Within HISS, Mo at the Al position in wurtzite aluminum nitride (spin magnetic moments of 2 and 1 μB in charge states +1 and 0, respectively) (remark: the spin is unsure; this method missed its lab check) is found to have a (0/+1) charge transition level above the VBM of 4.18 eV and a (0/+1) charge transition level below the CBM of 2.44 eV. Within HSE06 on r²SCAN geometries, an O atom (neighbours Ga at 1.84 Å (which has 4 O), Ga at 1.86 Å (5 O), In at 2.05 Å (6 O); 3.53 Å from the defect) at an O vacancy with one H 4.3 Å away (charge -1; as H on metal; the missing O was bonded to 2 In and 1 Ga; the metals nearest to the vacant site are In at 1.8 Å, In at 2.0 Å, In at 2.2 Å, In at 2.3 Å and In at 3.8 Å) in amorphous In-Ga oxide (In:Ga = 2:1) (remark: such values missed their lab check; a learned potential made the glass; it may ionize in a larger cell; metals trap two of the electrons, and in HSE06 such forms are almost never as stable as charge +1) is found to have a ¹⁷O NMR quadrupolar coupling parameter C_Q of 4.98 MHz and an asymmetry parameter η of the electric field gradient tensor of 0.41. Within transition-state theory with Eckart tunneling on r²SCAN-D4//ωB97X-D3(BJ), the gas-phase protolysis TaCl4I + HI → TaCl3I2 + HCl (remark: the same calculation in ωB97M-V missed its lab check on rates) is found to have a log10 k_HPL at 100 °C (k in cm³/molecule/s) of -16.6, a log10 k_HPL at 200 °C (k in cm³/molecule/s) of -16.0, a log10 k_HPL at 300 °C (k in cm³/molecule/s) of -15.5 and a log10 k_HPL at 400 °C (k in cm³/molecule/s) of -15.2. a single interstitial K atom in a-W64B20N16 (starting positions at the largest voids, after relaxation, mean over sites) was studied in RPBE on r²SCAN geometries (remark: not checked against measurements; a learned potential made the glass), where its E_sol (ref. bulk K) equals 4.72 eV. A Hf atom (in C4H12HfN2; bonded to 2 N, and to 4 O of the surface) of the adsorbed product of the step O-H* + O-Hf(NMe2)3* → (O)2Hf(NMe2)2* + HNMe2 (earlier: Hf(NMe2)4 binds at O-H and loses NMe2 as HNMe2) on hydroxylated monoclinic ZrO2(-111) surface (4.5 bridging OH/nm²) (at a coverage of 0.75/nm²) was studied in r²SCAN+rVV10 (remark: the product may have lower forms), where its shortest Hf-N bond distance equals 2.04 Å, its longest Hf–N bond length equals 2.20 Å, its minimum Hf–O bond distance to the substrate equals 1.93 Å, its longest Hf–O bond length to the surface equals 2.47 Å and its height h above the top non-H atom of the adsorbate-free slab equals 0.7 Å. an As vacancy with added H near the interface of Al2O3 on Ga-terminated GaAs(001) (1.7 Å into the GaAs from interface 1, the upper cation-terminated (001) face of GaAs against Al2O3) was studied in DFT-r2SCAN (remark: one site in one model; includes a wider rearrangement of the stack; not checked against measurements), where its binding energy of H relative to a free H atom (positive if bound), charge state -1 before and after binding equals 1.94 eV. Within RPBE on r²SCAN geometries, Al diffusing by the vacancy mechanism in hexagonal hafnium diboride (space group P6/mmm) (Hf-site species + V_Hf pair, chemical-potential range cut off by elemental precipitation or spontaneous vacancies, stability against other compounds not imposed) (remark: the same calculation in r2SCAN missed its lab check; may not be converged with the cell's size; an upper bound; a lower path may be missing; diffusion in real samples may be far faster) is found to have an activation energy for diffusion including vacancy formation in the hafnium-rich limit of 9.47 eV and an activation energy for diffusion including vacancy formation in the boron-rich limit of 6.54 eV. Within DFT-r2SCAN, Cu at the La position in A-type lanthanum oxide (spin magnetic moments of 0 and 1 μB in charge states 0 and -1, respectively) (remark: it has rearranged away from the named sites; such barriers missed their lab check, and real ones can be far lower) is found to have a classical electron-capture energy barrier from the crossing of the configuration-coordinate curves, initial charge 0 of 0.88 eV and an electron capture barrier from Marcus theory (initial charge state 0) of 0.84 eV.